Computed values

Task: estimate the r²SCAN result for PtAl16Ti7O40 (space group Fmm2).
Answer: formation energy per atom -3.1 eV atom⁻¹

Task: estimate the PBEsol result for V5GeSi2 (space group I4/mcm).
Answer: density ρ 6.10 g/cm³, energy above the convex hull of competing phases 41 meV atom⁻¹ and DOS at E$_{F}$ 0.58 per eV per atom

Task: estimate the r2SCAN+rVV10 result for LaRuSi$_{3}$ (space group I4mm).
Answer: total magnetic moment per atom 0.0 Bohr magnetons per atom

Task: estimate the r²SCAN result for Sc$_{2}$Ni$_{2}$In (space group Cmmm).
Answer: mean E$_{vac}$ for a set of vacancies 1.66 eV

Task: estimate the r²SCAN result for Li$_{2}$In$_{2}$GeSe$_{6}$(110) (space group Cc).
Answer: surface energy γ 0.3 J/m2

Task: estimate the HSE06 result for alpha-BaZn2As2 (space group Pnma).
Answer: hole Fermi surface complexity factor (HSE06) 1.0, HSE06 hole effective mass along the lightest direction 0.18 mₑ, largest principal hole effective mass (HSE06) 0.75 mₑ, HSE06 minimum direct VB1–VB2 splitting near the VBM 0.14 eV, assured HSE06 complexity factor for holes 1.0 and assured HSE06 hole DOS effective mass 0.36 mₑ

Q: What does r2SCAN+rVV10 give for Ag$_{3}$Sn$_{3}$Se$_{8}$(0001) (space group R$\bar{3}$m)?
A: The electron work function is 5.2 eV.

Q: What does r2SCAN+rVV10 give for Tl$_{2}$MnCl$_{4}$(10$\bar{4}$) (space group P2$_{1}$/m)?
A: The surface energy γ is 0.2 J/m2.